compound, symmetry, method, remark, result, lab value
C24H22N4O8S2, P-1, r2SCAN+rVV10, -, electron density of states mass 13 m_e; effective density of conduction states at 300 K 1.2e+21 per cm³; distance to the next conduction band 1.03 eV; hole mass 31 m_e; hole density of states mass 17 m_e; effective density of valence states at 300 K 1.7e+21 per cm³, -
monoclinic potassium chlorate, -, DFT-r2SCAN, -, energy above hull 105 meV/atom; cohesive energy 2.94 eV/atom; density 2.39 g/cm³, "density 2.3 g/cm³ (293 K, printed as specific gravity)"
benitoite-type KCdP3O9, -, DFT-HSE06, -, calculated band gap 6.27 eV, -
C6H14CuN2O5, C2/c, r2SCAN+rVV10, -, nearest neighbours (H–O) 0.98 Å; nearest neighbours (N–H) 1.02 Å; nearest neighbours (H–C) 1.09 Å; nearest neighbours (C–O) 1.24 Å; nearest neighbours (Cu–O) 1.96 Å, -
ScHf2Zr3N6, C2/m, DFT-r2SCAN, "metallic, and in good metals electrons carry most of the heat", bulk over shear modulus 1.56; longitudinal sound speed 7.36 km/s; transverse sound speed 4.33 km/s; mean sound speed 4.80 km/s; Debye temperature 628 K; minimum lattice thermal conductivity 1.7 W/(m K), -
Cr3SnS8, R-3m, DFT-r2SCAN, -, net magnetic moment 0.52 μB/atom, -
Tl3Mg2SnCl9, P-3m1, DFT-HSE06, -, calculated least direct gap 3.95 eV; calculated band gap with spin-orbit coupling 3.57 eV; calculated least direct gap with spin-orbit coupling 3.63 eV, -
Li2MgZnF6, R3, DFT-HSE06, -, calculated band gap 8.37 eV, -
Ba2In2Bi5, P4/mmm, r2SCAN+rVV10, -, "electrons per atom (filled shells, Ba 5p) 6.0; band centre from the Fermi level (filled shells, Ba 5p) -14.03 eV; electrons per atom (filled shells, In 5s) 1.2; band centre from the Fermi level (filled shells, In 5s) -5.78 eV; electrons per atom (filled shells, In 5p) 2.3; electrons per atom (filled shells, Bi 6s) 1.9", -
ZrMn2Al5, I4/mmm, DFT-r2SCAN, -, elastic constant (C11) 210 GPa; elastic constant (C12) 36.0 GPa; elastic constant (C13) 52.4 GPa; elastic constant (C33) 199 GPa; elastic constant (C44) 104 GPa; elastic constant (C66) 99.0 GPa, -
SmPtAl, Pnma, DFT-r2SCAN, -, mean Bader charge (Sm) 1.52 e; mean Bader charge (Pt) -2.94 e; mean Bader charge (Al) 1.42 e, -
beta-Hg2MoO4, P21/c, r2SCAN+rVV10, -, field gradient Vzz (Mo) -3.40 ×10²¹ V/m²; field gradient's asymmetry (Mo) 0.84; quadrupole coupling size (Mo) 1.81 MHz; highest NQR line (Mo) 0.491 MHz, -
LaRuPF, P4/nmm, DFT-r2SCAN, -, formation energy -2.31 eV/atom, -
TlCu2TaS4, Ama2, DFT-r2SCAN, -, formation energy -0.76 eV/atom, -
CaPuO2I, P21/m, DFT-r2SCAN, -, volume 23.1 Å³/atom, -
RbUWO6, Imma, r2SCAN+U, -, volume 17.3 Å³/atom, -